Zr2NiGe (space group #11) was studied in HSE06, where its atomic volume equals 17.8 Å^3/atom. Na2ScBO4 (space group #82) was studied in PBEsol, where its me* equals 0.54 m_0. Within PBEsol, SrTiPt2In (space group #119) is found to have an atomic volume of 21.2 Å^3/atom. Hf3ZrS8 (space group #12) was studied in PBEsol (remark: without LO-TO splitting), where its ω_max(Γ) equals 411 1/cm. Within r2SCAN, rhombohedral perovskite potassium niobate (+0.5% strain applied along the [1-100] axis) (remark: doubtful: the cells may differ in a second way, such as a distortion that only some of them made, so their differences needn't come from the stated change) is found to have a strain-induced change in total energy of 0.006 meV/atom and a uniaxial stress σ (positive in tension) of 0.107 GPa. Fr2LaInI6 (space group Fm-3m) was studied in PBEsol (remark: doubtful), where its me* equals 1.78 m_0. Within PBEsol, Zr4O (space group #221) is found to have an enthalpy of formation of -1.18 eV atom⁻¹. Within HSE06, Rh4SbAs3Se4 (space group #146) is found to have an atomic volume of 18.0 Å^3/atom.